Ti2N2ClBr (Pmm2), +1.5% biaxial strain in the (001) plane, other dimensions held
functional: HSE
calculated E_g: 1.47 eV

CuScAsCl, atomically thin sheet
functional: LDA
calculated E_g: 0.00 eV

PtZrSe4, atomically thin sheet
functional: HSE
calculated E_g: 0.68 eV

ordered TlGaSe0.5Te1.5 (Fmm2)
functional: GGA-PBEsol
calculated E_g: 0.21 eV

ordered In0.75Ga0.25Se0.75S0.25 (P3m1), +1.6% (0001) biaxial strain
functional: HSE06@PBE
calculated E_g: 0.69 eV

ordered Mg0.5Zn0.5O (R-3m), uniaxial strain ε = +1.2% along [0001]
functional: GGA-PBEsol
calculated E_g: 2.27 eV
lab value: Mg0.5Zn0.5O (alloy): band gap = 4.5 eV (film, metastable solid solution)

Hf4ZrC4O (R3m), uniaxially strained by +1.6% along [1-100], zero transverse strain
functional: optB88-vdW
calculated E_g: 0.00 eV

Sr2AlBiO6 (Fm-3m), in the unit cell of Sr2AlTaO6
functional: GGA-PBEsol
calculated E_g: 0.68 eV